First-principles data

With r2SCAN, we obtain for a dilute As solute in Ti₅Si₂C₃ MAX phase an enthalpy of solution of As substituting for C of 1.75 eV, an E_sol(As_C) at the solubility limit of 2.80 eV and an As_C defect relaxation volume ΔV_rel of 13.6 Å³.